Computed values

aqueous [Fe(CH2N4)(OH)(H2O)4]²⁺, octahedral, sextet, ligand bound by 1 ring N, protonated at ring N; ligand, in any protonation state: tetrazolate by B3LYP-D4/C-PCM with no outer waters -> O–H bond length for the most positively charged H 0.972 Å, zero-point energy correction 422.3 kJ/mol, coordination number of Fe 6
aqueous [TaOF3(OH)2]²⁻, octahedral, singlet by B3LYP-D4/C-PCM with no outer waters -> O–H bond length for the most positively charged H 0.968 Å, zero-point energy correction 87.7 kJ/mol, coordination number of Ta 6
[Co(C2H6O2)(H2O)4]²⁺ complex in water, octahedral, quartet, ligand bound by 2 alcohol OH, protonated at coordinated alcohol O ×2; ligand, in any protonation state: ethylene glycol by B3LYP-D4/C-PCM with no outer waters -> O–H bond length for the most positively charged H 0.971 Å, zero-point energy correction 488.8 kJ/mol, coordination number of Co 6
aqueous [HfCl(OH)2(H2O)4]⁺, pentagonal bipyramidal, singlet by B3LYP-D4/C-PCM with no outer waters -> O–H bond length for the most positively charged H 0.971 Å, zero-point energy correction 327.5 kJ/mol, coordination number of Hf 7
aqueous species Co(C2H8N2)(H2O)4³⁺, octahedral, singlet, ligand bound by 2 amine N; ligand, in any protonation state: ethylenediamine by B3LYP-D4/C-PCM with no outer waters -> O–H bond length for the most positively charged H 0.975 Å, zero-point energy correction 587.9 kJ/mol, coordination number of Co 6
aqueous [AsO2(OH)2]⁻, tetrahedral, singlet by B3LYP-D4/C-PCM with no outer waters -> O–H bond length for the most positively charged H 0.973 Å, zero-point energy correction 85.8 kJ/mol, coordination number of As 4
neutral complex [ZrF2(OH)2(H2O)2] in water, singlet state, distorted octahedral geometry by B3LYP-D4/C-PCM with no outer waters -> O–H bond length for the most positively charged H 0.971 Å, zero-point energy correction 195.4 kJ/mol, coordination number of Zr 6
aqueous species Bi(NH2OH)(H2O)7³⁺, dodecahedral, singlet, ligand bound by 1 O on N, protonated at amine N; ligand, in any protonation state: hydroxylamine by B3LYP-D4/C-PCM with no outer waters -> O–H bond length for the most positively charged H 0.972 Å, zero-point energy correction 559.9 kJ/mol, coordination number of Bi 8